Calculated properties

Formula	Case	Functional	Enthalpy of formation [eV atom⁻¹]
TiHf₂S₄Se₂	two-dimensional (2D) nanosheet	PBE	-1.40